First-principles data

a Si vacancy near the interface of SiO2 on the polar faces of 4H-SiC (model 4), 3.8 Å into the 4H-SiC from interface 2, the C face, (000-1), of 4H-SiC against SiO2, at a site bonded to 4 C / DFT-HSE06 (remark: one site in one model; the defect moves or rebonds away from this site; this method missed its lab check) / effective correlation energy U (charge +1) 0.74 eV / effective correlation energy U (charge 0) 0.07 eV / effective correlation energy U (charge -1) 0.27 eV
LaNiSn [Pnma], r2SCAN structure, axes b < c < a / DFT-PBEsol / mean Fermi velocity 3.05 ×10⁵ m/s